When Lu6 Mo1 Sb2 [P$\bar{6}$2m, #189] (r2SCAN-relaxed structure) is calculated with LAK + Boltzmann transport with a constant mean free path (remark: not checked against measurements; without dispersion, so weakly bound layers or chains may lie too far apart), the three-axis average of the transverse orbital MR at a field-mean free path product of 100 T nm is 4.2 %, the three-axis average of the transverse orbital MR at a field-mean free path product of 1000 T nm is 170 %, the longitudinal orbital MR ratio [ρ(B) − ρ(0)]/ρ(0) at Bℓ = 100 T nm, three-axis mean is 1.6 % and the longitudinal orbital MR ratio [ρ(B) − ρ(0)]/ρ(0) at Bℓ = 1000 T nm, three-axis mean is 27 %.
We ran ωB97X-D3(BJ) on gaseous ZrCl3(OSiMe3)⁻ (doublet, anion of: trichloro(trimethylsiloxo)zirconium) and found that its Hirshfeld charge of the zirconium atom is 0.43 e, its minimum Hirshfeld charge on a single Cl atom is -0.36 e, its highest Hirshfeld charge on any Cl atom is -0.33 e, its Hirshfeld charge on the trimethylsiloxo ligand is -0.39 e, its integrated spin density on the Zr atom (Hirshfeld partitioning) is 0.84 and its integrated spin density on each Cl atom (Hirshfeld partitioning) is 0.04.
When SiMe3(OMe) adsorbed on fluorinated α-Al2O3(0001), with 15.3 bridging F per nm² (molecular adsorption, coverage 0.73 nm⁻²) is calculated with rev-vdW-DF2//r2SCAN+rVV10 (remark: not checked against measurements), the adsorption energy (negative if bound) is -0.36 eV.
We ran rev-vdW-DF2 on *Ru(CH$_{2}$CHCH$_{2}$) → *Ru + *CH$_{2}$CHCH$_{2}$ on Ru(0001) (remark: this method missed its lab check) and found that its reaction barrier measured from the adsorbed reactant is 0.41 eV.
When a shorted capacitor of (0001)-oriented wurtzite-type AlN with (001)-oriented, SrO-terminated SrRuO$_{3}$ electrodes (8-cation-layer film, SrRuO$_{3}$ (cubic perovskite) strained to the film lattice, abrupt monodomain model) is calculated with r2SCAN+rVV10 (remark: not checked against measurements; an electrode reconstructed; carriers spilled into the film in r2SCAN+rVV10, so barriers and fields reflect a pinned band edge, not the interface), the P$_{z}$(mid-film structure) − P$_{z}$(layered hexagonal) at zero field is 116.4 μC cm⁻² and the D (mid-film) is 104.2 μC cm⁻².
We ran transition-state theory on rev-vdW-DF2//r2SCAN+rVV10 on the reaction MoO2Cl2 → MoO2Cl* + Cl* on wurtzite CoO(0001) with 5.7 bridging OH per nm² (a model of cobalt's native oxide) (1.40 nm² cell, gas at 10 Pa) (remark: this method missed its lab check on sticking probabilities; includes a rearrangement of the surface; other bonds change too; this method nearly closes the oxide's gap) and found that its k$_{B}$ T² d ln k/dT for the reaction from the adsorbed state at 250 °C is 0.57 eV, its log10[k(250 °C)/s⁻¹] for the adsorbed precursor state reacting is 7.4 and its log10(forward TOF / s⁻¹) at 250 °C, without the back reaction is 4.2.
When a Zn atom (bonded to 4 O; 3.49 Å from the defect) at interstitial H (charge +1; as a hydroxyl; nearest metals Ga at 2.4 Å, In at 2.7 Å, Ga at 2.8 Å, In at 2.8 Å and In at 2.8 Å) in amorphous phase of In-Ga-Zn-O with 4:2:3 cation stoichiometry is calculated with LAK on r2SCAN geometries (remark: such values missed their lab check; a learned potential made the glass), the ⁶⁷Zn NQCC (C_Q) is 24.6 MHz.
We ran HISS on N on O's site in amorphous In-Ga-Zn oxide (In:Ga:Zn = 1:2:1) (at an O site originally bonded to Zn at 1.93 Å, Zn at 1.94 Å, Zn at 2.01 Å, Ga at 2.02 Å, Fermi level at the conduction band minimum, against ½N2 and ½O2) (remark: a learned potential made the glass; not checked against measurements, and a related check on crystals missed; one site in one model) and found that its defect formation energy E^f[X^q] for q = +1 is 6.65 eV and its defect formation energy E^f[X^q] for q = -1 is 3.88 eV.
When Al migration by the vacancy mechanism in Ti2N [P42/mnm] (on Ti's site, paired with a vacancy of Ti) is calculated with HSE06 on r2SCAN geometries (remark: not checked against measurements; a hybrid on so coarse a k-mesh is unreliable in a metal; activation energies built on it missed their lab check), the 3D migration barrier is 2.51 eV.
When a freestanding 3.06-nm-thick (100)-oriented thin film of Al3 Sc1 [Pm$\bar{3}$m, #221] (conduction along [010] at 300 K, 15 layers of atoms, each face ending in aluminum) is calculated with RPBE on rescaled r2SCAN geometries (remark: not checked against measurements), the G$_{ball}$/W (ΔE$_{F}$ = -0.2 eV) is 20.9 G₀/nm, the G$_{ball}$/W (ΔE$_{F}$ = -0.1 eV) is 20.3 G₀/nm, the G$_{ball}$/W (ΔE$_{F}$ = +0.1 eV) is 19.8 G₀/nm and the G$_{ball}$/W (ΔE$_{F}$ = +0.2 eV) is 19.5 G₀/nm.
We ran CCSD(T)//ωB97X-D3(BJ) on the gas-phase EI fragmentation pathway SiF$_{3}$(OH) + e⁻ → [SiF$_{3}$]⁺ + OH + 2e⁻ (remark: not checked against measurements) and found that its 0 K thermochemical threshold energy is 15.08 eV.
We ran ωB97M-V/SMD//B3LYP-D4 with no outer waters on [Sb(C$_{2}$H$_{6}$O$_{7}$P$_{2}$)(OH)(H$_{2}$O)] in aqueous solution (seesaw, singlet, ligand bound by 2 phosphoryl O, protonated at alcohol O and phosphoryl O ×2; ligand, in any protonation state: 1-hydroxyethane-1,1-diphosphonate) and found that its net atomic charge of antimony from intrinsic atomic orbitals is 1.72 e, its intrinsic atomic orbital charge on the 1-hydroxyethane-1,1-diphosphonate ligand is -1.41 e, its IAO partial charge of the OH ligand is -0.45 e, its net IAO charge on the coordinated water molecule is 0.15 e and its highest IAO charge on any H atom is 0.439 e.
We ran rev-vdW-DF2 on CH$_{3}$C(CH$_{2}$)(CH$_{3}$)N on Si-terminated tetragonal WSi$_{2}$(112) and found that its Bader charge on the adsorbate (net) is -1.97 e, its work function change upon adsorption at one adsorbate per 1.24 nm² is -0.61 eV and its highest unscaled harmonic adsorbate frequency ω$_{max}$ is 3013 1/cm.
We ran DFT (r2SCAN) on Si2 Ti1 [Fddd, #70] (C54-type structure, setting with b < a < c, [011] tensile loading, remaining stresses relaxed to zero) (remark: not checked against measurements; in r2SCAN an instability sets in before the peak) and found that its nominal tensile strain at the stress maximum is 17.5 %.
We ran DD-r2SCAN on W on the Hf site in monoclinic HfO$_{2}$ (net magnetization 2 μB (q = 0), 3 μB (q = -1)) (remark: such values missed their lab check) and found that its optical ionization energy (vertical) for electron detrapping from charge -1 is 2.72 eV.
When copper interstitial in amorphous Si$_{3}$N$_{4}$ (averaged over the lowest-energy site in each cell) is calculated with PBEsol on r2SCAN geometries (remark: not checked against measurements; a learned potential made the glass; the guest binds to a flaw of the glass in some cells; a charge between them is left out, as it didn't stay on the guest), the (-/+) transition level above the valence band is 1.73 eV.
When a Ga atom (bonded to 4 O; 2.96 Å from the defect) at an O vacancy holding two H (charge 0; as two H on metals; the missing O was bonded to 1 Ga and 3 Zn; nearest metals Zn at 1.6 Å, Ga at 1.9 Å, Zn at 1.9 Å, Zn at 3.0 Å and Zn at 3.2 Å) in amorphous Ga-Zn oxide (Ga:Zn = 1:2) is calculated with DFT (r2SCAN) (remark: such values missed their lab check; a learned potential made the glass), the ⁷¹Ga C_Q is 18.4 MHz and the η (EFG) is 0.73.
We ran LAK on r2SCAN geometries on a Ga atom (bonded to 4 O at 1.80 to 1.90 Å) (the lower in coupling of 2 such) in low-density a-InGaZnO$_{4}$ (ρ = 5.24 g/cm³) (undefected host, quenched structure no. 5) (remark: such values missed their lab check; a learned potential made the glass) and found that its ⁷¹Ga C_Q is -13.4 MHz.
We ran r2SCAN+rVV10//rev-vdW-DF2 on the elementary step TaI$_{2}$(ads) + H(ads) → TaI(ads) + HI(ads) on the Si-terminated (10$\bar{1}$2) surface of TaSi$_{2}$ (remark: the same calculation in rev-vdW-DF2 missed its lab check; the surface itself rearranges) and found that its transition-state energy relative to the separately adsorbed reactants is 1.74 eV.
When the gas-phase dissociation GaH2Et → GaH2 + C2H5 is calculated with B2GP-PLYP-D3(BJ)//ωB97X-D3(BJ) (remark: not checked against measurements), the bond dissociation energy at 0 K is 2.99 eV.
When Co1 Si2 [Fm$\bar{3}$m, #225] (fluorite-type structure, in uniaxial strain normal to (111), lateral lattice held) is calculated with DFT (r2SCAN) (remark: not checked against measurements; in r2SCAN an instability sets in before the peak; the crystal gives way abruptly), the uniaxial-strain ideal strength σ$_{ideal}$ at the first Cauchy stress maximum is 39.4 GPa and the nominal tensile strain at the stress maximum is 33.8 %.
When NH3 adsorbed on bare wurtzite ZnO(10-10) (coverage 0.75 per nm², intact) is calculated with r2SCAN+rVV10, the shortest N(adsorbate)-Zn(surface) bond length is 2.04 Å, the shortest H-bond distance r(H···O), adsorbate N-H donor is 1.80 Å and the largest Δd(N-H) on adsorption is 0.026 Å.
We ran LAK + Boltzmann transport with a constant mean free path on Mg1 P4 Rh6 [P$\bar{6}$m2, #187] (r2SCAN-relaxed structure) (remark: not checked against measurements) and found that its three-axis average of the transverse orbital MR at a field-mean free path product of 100 T nm is 3.1 %, its three-axis average of the transverse orbital MR at a field-mean free path product of 1000 T nm is 79 %, its longitudinal orbital MR ratio [ρ(B) − ρ(0)]/ρ(0) at Bℓ = 100 T nm, three-axis mean is 1.8 % and its longitudinal orbital MR ratio [ρ(B) − ρ(0)]/ρ(0) at Bℓ = 1000 T nm, three-axis mean is 26 %.
When a surface Si atom (bonded to 3 Si, and to Al of the adsorbate; 0.3 Å below the adsorbate-free surface's top heavy atom) beside intact adsorbed Al(NMe2)3 on clean Si(100)-p(2×2) surface with asymmetric dimers (adsorption density 0.85 nm⁻²) is calculated with PBEsol ΔSCF on r2SCAN+rVV10 geometries (remark: its lab check passed, but had no case like this), the Si 2p3/2 binding energy (referenced to the vacuum level of the adsorbate-free surface, calibrated to one measured line) is 104.11 eV and the binding energy offset of the silicon 2p3/2 photoemission peak from the substrate's own peak is -0.23 eV.